First-principles data

At the MS2 level, HfTiNb2C2N2 (P3m1) ([11-20] axis strained uniaxially by +2%) shows a D(E) averaged from about 0.2 eV below to about 0.2 eV above EF of 0.212 states/eV per atom.
At the DFT (PBE) level, SrPbP (P-6m2) shows a D(E) averaged from about 0.2 eV below to about 0.2 eV above EF of 0.326 states/eV per atom and a mean Fermi speed of 6.573 10⁵ m/s.
According to r2SCAN meta-GGA, Al (Fm-3m) has a D(E) averaged from about 0.2 eV below to about 0.2 eV above EF of 0.356 states/eV per atom and a mean Fermi speed of 15.29 10⁵ m/s.
According to r2SCAN meta-GGA, Rh4CoAl3 (P3m1) has a D(E) averaged from about 0.2 eV below to about 0.2 eV above EF of 0.545 states/eV per atom, a near-EF spin polarization of -1.71 % and a maximum local spin moment of 1.414 μB.
At the DFT (PBEsol) level, CoAgZn2 (P4/mmm) ((001) biaxial strain, ε∥ = +1%, ε⊥ = 0) (remark: doubtful) shows a D(E) averaged from about 0.2 eV below to about 0.2 eV above EF of 0.506 states/eV per atom.
At the DFT (PBE) level, Sc2V2PtCu (P4/mmm) shows a D(E) averaged from about 0.2 eV below to about 0.2 eV above EF of 0.934 states/eV per atom.
At the DFT (PBE) level, K2AgMnF6 (Fm-3m) shows a D(E) averaged from about 0.2 eV below to about 0.2 eV above EF of 0.224 states/eV per atom, a near-EF spin polarization of 100 % and a maximum local spin moment of 3.771 μB.
At the DFT (PBEsol) level, LaPt3Ga2 (P6/mmm) shows a D(E) averaged from about 0.2 eV below to about 0.2 eV above EF of 0.349 states/eV per atom.
According to vdW-DF-C09, TaSiCSn (R3m) has a D(E) averaged from about 0.2 eV below to about 0.2 eV above EF of 0.538 states/eV per atom and a mean Fermi speed of 4.682 10⁵ m/s.
According to DFT-LDA, NbSbBr (P-6m2) has a D(E) averaged from about 0.2 eV below to about 0.2 eV above EF of 0.692 states/eV per atom.
According to DFT-LDA, PdAuAgBi (R-3m) has a D(E) averaged from about 0.2 eV below to about 0.2 eV above EF of 0.311 states/eV per atom.
According to r2SCAN meta-GGA, Sn2C5Si (R3m) has a D(E) averaged from about 0.2 eV below to about 0.2 eV above EF of 0.055 states/eV per atom.
According to DFT (PBEsol), Cu2MnGaTe4 (I-4) has a D(E) averaged from about 0.2 eV below to about 0.2 eV above EF of 0.302 states/eV per atom, a near-EF spin polarization of 99.00 % and a maximum local spin moment of 3.773 μB.
According to r2SCAN meta-GGA, TiReGe (P-62m) ([11-20] axis strained uniaxially by +2%) (remark: doubtful: the k-mesh, or the interpolation on it, may be too coarse) has a D(E) averaged from about 0.2 eV below to about 0.2 eV above EF of 0.212 states/eV per atom.
At the DFT-LDA level, MgAl (P2/m) ([001] axis strained uniaxially by +1%) shows a D(E) averaged from about 0.2 eV below to about 0.2 eV above EF of 0.455 states/eV per atom and a uniaxial stress (+ tensile, − compressive) of 0.525 GPa.
At the DFT (PBEsol) level, FeCoNi (Imm2) (+1% uniaxial deformation along [010], cell otherwise fixed) shows a D(E) averaged from about 0.2 eV below to about 0.2 eV above EF of 1.119 states/eV per atom, a mean Fermi speed of 2.496 10⁵ m/s, a near-EF spin polarization of -67.40 %, a maximum local spin moment of 2.526 μB, a strain energy Es of 1.003 meV/atom and a uniaxial stress (+ tensile, − compressive) of 2.916 GPa.